Computed values

| Formula | Space group | Theory | Calculated energy band gap [eV] |
|---|---|---|---|
| Rb2NbI6 | Fm-3m | r2SCAN | 0.00 |